Calculated properties

According to rVV10, a free-standing 2D crystal of monoclinic SSb2SeTe (Cm) (1 layer thick) (remark: doubtful) has an EA of 5.15 eV. At the PBEsol level, the (10-10) surface plane of hexagonal Al3As2P (P63mc) (film 3.4 angstroms in thickness) shows an EA of 3.22 eV. At the vdW-DF3-opt1 level, the (001) surface plane of tetragonal Na4Se4Sn (P-421c) (film 10.9 angstroms in thickness) shows an EA of 4.19 eV. According to PBEsol, the (100) surface of SrCrMn2F8 (Cmmm) (7.0 Å film) (remark: not the ground state) has an EA of 3.35 eV. At the PBEsol level, the (100) surface plane of monoclinic Hf2N2O (C2/m) (film 4.4 angstroms in thickness) shows an EA of 3.25 eV. According to N12, the (11-20) surface plane of trigonal AsIn4N3 (P3m1) (film 3.7 angstroms in thickness) has an EA of 3.62 eV. According to HSE06, the (100) surface plane of tetragonal Ag2O4SiZn (I-4) (film 7.4 angstroms in thickness) has an EA of 5.04 eV. At the HSE06 level, a (100) thin film of CaRbSb (~11 Å thick) shows an EA of 1.98 eV.